First-principles data

Compound & Space group & Case & Method & Remark & Result \\
\hline
CoNi$_3$Si$_4$ & No. 26 & - & PET-OMat-S (machine-learned potential) & - & mean atomic volume 12.0 Å³/atom \\
Hg$_2$Te$_3$Zn (010) & No. 9 & t$_{film}$ = 20.3 Å & DFT-r2SCAN & - & surface energy 0.22 J m⁻² \\
AuBaPd$_2$ (10$\bar{1}$0) & No. 166 & t$_{film}$ = 4.0 Å & DFT-PBEsol & - & surface energy 1.06 J m⁻² \\
BaIrO$_6$Sc (11$\bar{2}$0) & No. 149 & t$_{film}$ = 8.0 Å & DFT-r2SCAN & - & mean density of states in a window of roughly ±0.2 eV centred on E$_F$ 0.372 states/eV per atom; spin polarization P close to the Fermi level 74.27 %; maximum spin magnetic moment on a single atom 1.109 μ_B \\
Pd$_4$Te (110) & No. 114 & t$_{film}$ = 3.8 Å & r2SCAN+SOC & doubtful: it includes the strain energy of another functional's geometry & surface energy 1.29 J m⁻² \\
HfS$_3$Se$_3$Sn$_2$ & - & nanosheet & DFT-PBEsol & - & ionization energy 5.93 eV \\
CoNi3Pt4Se16 & P1 & - & SOGGA & - & mean density of states in a window of roughly ±0.4 eV centred on E$_F$ 0.381 states/eV per atom \\
SSe$_2$Te$_2$Zn$_5$ (010) & No. 8 & t$_{film}$ = 6.1 Å & SOGGA & - & ionization energy 5.46 eV \\
NbS$_5$Te$_3$W$_3$ & No. 156 & neutral tellurium vacancy (site 3 of 3), supercell size: 36 atoms & DFT (LDA) & - & mean density of states in a window of roughly ±0.4 eV centred on E$_F$ 0.196 states/eV per atom \\
RhBr3 & C2/m & sheet, 4 layers & r2SCAN+D3(BJ) & - & cleaving energy 0.26 J m⁻² \\
Ag5Se4 & I4/m & (101) surface, 11.8 Å film & DFT-HSE06 & - & mean density of states in a window of roughly ±0.2 eV centred on E$_F$ 0.243 states/eV per atom \\
BiGa$_4$S$_8$Sb$_3$ & No. 166 & - & PET-OMat-S (machine-learned potential) & - & mean atomic volume 23.5 Å³/atom \\
TlAg3Al2F10 & Pmm2 & - & rev-vdW-DF2 & - & mean atomic volume 15.8 Å³/atom \\
CoFe$_5$ & No. 10 & - & PBEsol+SOC & - & net magnetic moment μ 2.32 μ_B/atom \\
HfNi4Al3 & R-3m & Si substituting for Al (8-fold site), 1 in 12 & DFT-HSE06 & - & mean density of states in a window of roughly ±0.4 eV centred on E$_F$ 0.397 states/eV per atom \\
Ti3Mo2 & - & (0001) film, about 9 Å thick ({111} on the underlying cubic axes) & HSE12s & - & work function Φ 3.60 eV \\
niobium tetratelluride & No. 15 & palladium replacing niobium, on 1 of 6 sublattice sites & DFT-HSE06 & doubtful: it includes the strain energy of another functional's geometry & ΔE$_{sub}$ 2.15 eV \\
Hf$_2$S$_7$SeSn$_2$ & No. 6 & aluminum replacing tin (next to 4 S and 2 Se), on 1 of 4 sublattice sites & r2SCAN+rVV10 & - & ΔE$_{sub}$ -0.72 eV \\
La2NiTiO6 & R-3 & (11-20) surface, 11.1 Å film & DFT-PBEsol & not the ground state & E$_{vac}$ − E$_{CBM}$ 4.23 eV \\
NiO$_6$PoSr$_2$ & No. 12 & - & DFT (LDA) & - & calculated E$_{gap}$ (HOMO-LUMO) 0.000 eV \\
CsMoO$_3$ (110) & No. 11 & t$_{film}$ = 8.0 Å & DFT-r2SCAN & - & ionization energy 3.67 eV \\
Fe3NiSi4 & R3 & neutral Ni-on-Fe antisite, 32-atom cell & DFT-r2SCAN & - & mean radial shift ⟨Δr⟩ of the defect's first neighbours (negative if inward) 0.007 Å; largest displacement magnitude among host-lattice atoms 0.041 Å \\
Ag$_2$Al$_5$Ni (11$\bar{2}$0) & No. 160 & t$_{film}$ = 7.1 Å & DFT-HSE06 & doubtful: it includes the strain energy of another functional's geometry & surface energy 1.04 J m⁻² \\
Ca$_2$Zn$_3$ & No. 127 & cadmium replacing calcium, on 1 of 12 sublattice sites & DFT-r2SCAN & - & mean density of states in a window of roughly ±0.4 eV centred on E$_F$ 0.493 states/eV per atom \\
Mo$_4$Nb$_5$W & No. 123 & - & DFT-HSE06 & doubtful: it includes the strain energy of another functional's geometry & formation enthalpy -0.11 eV atom⁻¹ \\
TaW2Mo8 & C2/m & (001) surface, 11.9 Å film & DFT-r2SCAN & - & surface energy 3.50 J m⁻² \\
LaSi$_4$Y$_3$ & No. 8 & - & DFT-PBEsol & - & mean atomic volume 22.0 Å³/atom \\
HgIn$_4$P$_4$S & No. 160 & selenium replacing sulfur, on 1 of 4 sublattice sites & DFT-HSE06 & - & ΔE$_{sub}$ -0.02 eV \\
BaPt4Ge12 & Im-3 & Zn substituting for Pt, 1 in 8 & DFT-HSE06 & - & mean density of states in a window of roughly ±0.4 eV centred on E$_F$ 0.395 states/eV per atom \\
Bi3AsSe3 & P21/m & (010) surface, 4.2 Å film & DFT-r2SCAN & - & E$_{vac}$ − E$_{CBM}$ 4.28 eV \\
Pt4SSe7 & P3m1 & neutral Se vacancy (site 4 of 7), 36-atom cell & rVV10 & - & mean density of states in a window of roughly ±0.4 eV centred on E$_F$ 0.301 states/eV per atom \\
barium thioaluminate (100) & No. 97 & t$_{film}$ = 15.3 Å & PBEsol+D3(BJ) & - & E$_{vac}$ − E$_{CBM}$ 2.75 eV \\